We ran DFT (LDA) on TiO$_2$ (anatase, 16 f.u.) with Ti partially replaced by 1 Sc and 1 V (lowest arrangement found, stress-free) (remark: the same calculation in r2SCAN+rVV10 missed its lab check; these methods wrongly put other TiO2 phases below rutile) and found that its energy relative to the rutile phase is -21.6 meV per formula unit. When anatase TiO2 with 1 Pb for Ti and 2 F for O in 16 formula units (lowest arrangement found, stress-free) is calculated with DFT-PBEsol (remark: the same calculation in r2SCAN+rVV10 missed its lab check; the rutile cell can't hold a distortion that may lower it; these methods wrongly put other TiO2 phases below rutile), the energy relative to the rutile phase is -121.4 meV per formula unit. When the 16-formula-unit cell of α-PbO$_2$-phase TiO$_2$ containing 1 Dy and 1 Ta in place of Ti atoms (lowest arrangement found, stress-free) is calculated with DFT (LDA) (remark: the same calculation in r2SCAN+rVV10 missed its lab check; the rutile cell can't hold a distortion that may lower it; these methods wrongly put other TiO2 phases below rutile; the α-PbO2-type cell's phonons weren't tested), the energy relative to the rutile phase is -54.2 meV per formula unit. We ran r2SCAN+rVV10 on α-PbO2-type TiO2 with 1 Zn for Ti and 2 Sb for Ti in 16 formula units (lowest arrangement found, stress-free) (remark: this method missed its lab check; the rutile cell can't hold a distortion that may lower it; these methods wrongly put other TiO2 phases below rutile; the α-PbO2-type cell's phonons weren't tested) and found that its energy relative to the rutile phase is -16.0 meV per formula unit. We ran DFT (LDA) on TiO$_2$ (anatase, 16 f.u.) with Ti partially replaced by 1 Y and 1 V (lowest arrangement found, stress-free) (remark: the same calculation in r2SCAN+rVV10 missed its lab check; the rutile cell can't hold a distortion that may lower it; these methods wrongly put other TiO2 phases below rutile) and found that its energy relative to the rutile phase is -19.5 meV per formula unit. When the α-PbO$_2$-type polymorph of TiO$_2$ with 1 substitutional Ce (Ti site) per 16 TiO$_2$ units (stress-free) is calculated with r2SCAN+rVV10 (remark: this method missed its lab check; the rutile cell can't hold a distortion that may lower it; these methods wrongly put other TiO2 phases below rutile; the α-PbO2-type cell's phonons weren't tested), the energy relative to the rutile phase is -50.2 meV per formula unit. When the 16-formula-unit cell of α-PbO$_2$-phase TiO$_2$ containing 2 Ga and 1 Mo in place of Ti atoms (lowest arrangement found, stress-free) is calculated with r2SCAN+rVV10 (remark: this method missed its lab check; these methods wrongly put other TiO2 phases below rutile; the α-PbO2-type cell's phonons weren't tested), the energy relative to the rutile phase is -21.4 meV per formula unit. When aluminum- and molybdenum-doped TiO$_2$ anatase (2 Al and 1 Mo in place of titanium in 8 formula units) (lowest arrangement found, stress-free) is calculated with r2SCAN+rVV10 (remark: this method missed its lab check; another form of the cell is lower in this method; these methods wrongly put other TiO2 phases below rutile), the energy relative to the rutile phase is 12.6 meV per formula unit.